DFT results

Within r2SCAN+rVV10, the (110) facet of Hf3Fe2Cu in P4/mmm (10.9-Å-thick slab) is found to have a surface formation energy of 2.43 J/m2.
Within MACE-MPA-0 (machine-learned potential), the (100) facet of ordered Hf0.8Ti0.2C in I4/m (10.8-Å-thick slab) is found to have a surface formation energy of 2.61 J/m2.
Within HSE06, CaMgW2O8 in I-4 (remark: doubtful) is found to have an electron effective mass m* of 2.14 m0.
A neutral Fe vacancy (site 1 of 4) in Fe15Si in Pm-3m (32-atom cell) was studied in r2SCAN, where its electronic DOS in a window of about ±0.4 eV centered on the Fermi energy equals 0.631 states/eV per atom, its spin polarisation in the vicinity of the Fermi level equals -46.15 %, its total spin magnetic moment of the cell equals 74.97 μ_B and its largest local magnetic moment (spin contribution) equals 2.818 μ_B.
A two-dimensional crystal of MgSb2F8 in C2/m (2-layer) was studied in HSE06+D3, where its average nearest-neighbor distance equals 1.991 Å, its z_max − z_min of the atomic positions equals 7.966 Å and its average interlayer spacing equals 5.017 Å.
Within PBEsol, a neutral Co-on-Cu antisite defect (next to 4 Co, 4 Cu and 4 Pt) in Co3Pt2Cu3 in Pmmm (32-atom host supercell) is found to have an average nearest-neighbor outward relaxation at the defect site of -0.018 Å and a largest displacement of a host atom of 0.057 Å.
Within HSE06, a substitutional Na impurity at the K site (site 2 of 2) in CsK2InCl6 in R3 (sublattice concentration 1/6) is found to have a calculated widest band gap in the vicinity of the Fermi level of 5.122 eV and a calculated energy gap between occupied and unoccupied states of 5.122 eV.
Within rVV10, a substitutional C impurity at the Se site (3-fold site) in α-bismuth triselenide (4.76% C-doped) (remark: doubtful) is found to have a total spin magnetic moment of the cell of 0.477 μ_B and a largest local magnetic moment (spin contribution) of 0.484 μ_B.
Within HSE06, the (110) facet of Sc4NiCu3 in P4/mmm (4.5-Å-thick slab) is found to have an E_vac − E_F of 3.34 eV.
The (100) surface of ScAg8 in I4/mmm (8.6 Å film) was studied in HSE06, where its E_vac − E_F equals 4.21 eV.
Within SCAN+rVV10, a two-dimensional crystal of Bi5SbSe3Te6 in Cm (1-layer) (remark: doubtful) is found to have an EA of 4.74 eV.
Ti2Nb4Ni9 in Cm was studied in HSE12, where its calculated bandgap energy equals 0.00 eV.